First-principles data

## diamond cubic Si [Fd-3m], In on Si's site next to Te on Si's site, charge 0, spin 1/2, about C3v symmetry
PBEsol on HSE06 geometries results
remark: the cell is far too small for this state
sum of In atomic spin populations: 0.01 electrons
sum of Si atomic spin populations: 0.96 electrons
sum of Te atomic spin populations: 0.03 electrons